First-principles data

formula	symmetry	case	functional	remark	result
CO2	No. 205	-	LAK	doubtful	hole eff. mass (directional harmonic avg.) 5.104 m0
Hf2Ti2Cd2AlGa	No. 25	lattice fixed to that of Hf2Ti2In2AlGa	HSE12	-	calculated band gap 0.00 eV